LaNiPtAl5 (space group Imm2, #44) was studied in DFT-r2SCAN, where its density of states at the Fermi level with spin-orbit coupling equals 0.29 per eV per atom and its binding energy per atom relative to free atoms (SOC included) equals 4.74 eV per atom.

Within DFT-r2SCAN, W2CuP3 (space group C2/m) is found to have a density of states at the Fermi level with spin-orbit coupling of 0.34 per eV per atom and a binding energy per atom relative to free atoms (SOC included) of 5.15 eV per atom.

Gd4IrIn (space group F-43m, #216) was studied in DFT-r2SCAN, where its density of states at the Fermi level with spin-orbit coupling equals 0.71 per eV per atom.

Rb3TlCu2F9 (space group P-3m1, #164) was studied in DFT-r2SCAN, where its density of states at the Fermi level with spin-orbit coupling equals 0.13 per eV per atom.

LaAu2Sn2 (space group I4/mmm, #139) was studied in DFT-r2SCAN, where its density of states at the Fermi level with spin-orbit coupling equals 0.28 per eV per atom.

Ag15In4Sn (space group P4/mmm, #123) was studied in DFT-r2SCAN, where its density of states at the Fermi level with spin-orbit coupling equals 0.27 per eV per atom.

Mg4TiPt5 (space group P4/mmm, #123) was studied in DFT-r2SCAN, where its density of states at the Fermi level with spin-orbit coupling equals 0.41 per eV per atom and its binding energy per atom relative to free atoms (SOC included) equals 4.62 eV per atom.

Pd5Te2 (space group C2/c, #15) was studied in DFT-r2SCAN, where its density of states at the Fermi level with spin-orbit coupling equals 0.37 per eV per atom.

Within DFT-r2SCAN, La2MnIr4As3 (space group P-4m2) is found to have a density of states at the Fermi level with spin-orbit coupling of 0.48 per eV per atom.

Within DFT-r2SCAN, Li2Mg2NiPtIn2 (space group P-4m2, #115) is found to have a density of states at the Fermi level with spin-orbit coupling of 0.34 per eV per atom.

Within DFT-r2SCAN, V2W6Al (space group C2/m, #12) is found to have a density of states at the Fermi level with spin-orbit coupling of 0.56 per eV per atom and a binding energy per atom relative to free atoms (SOC included) of 6.52 eV per atom.

Within DFT-r2SCAN, ScHf4Zr3 (space group Pmm2) is found to have a density of states at the Fermi level with spin-orbit coupling of 0.83 per eV per atom and a binding energy per atom relative to free atoms (SOC included) of 5.59 eV per atom.

Within DFT-r2SCAN, TaVP4 (space group Cm, #8) is found to have a density of states at the Fermi level with spin-orbit coupling of 0.05 per eV per atom and a binding energy per atom relative to free atoms (SOC included) of 4.96 eV per atom.

Within DFT-r2SCAN, Pt4Sn12Bi (space group Im-3, #204) is found to have a density of states at the Fermi level with spin-orbit coupling of 0.54 per eV per atom.

LaPdPtGe2 (space group P4/nmm) was studied in DFT-r2SCAN, where its density of states at the Fermi level with spin-orbit coupling equals 0.49 per eV per atom.

La5In2Te2 (space group Cmce, #64) was studied in r2SCAN+rVV10, where its density of states at the Fermi level with spin-orbit coupling equals 0.72 per eV per atom.